Simulation summary

Within r²SCAN+rVV10, Li2AgCuTe2 (space group Pmc21) is found to have a D_calc of 5.97 g/cm^3, a decomposition energy (negative if stable) of 41 meV per atom and an E_coh per atom of 3.17 eV atom⁻¹.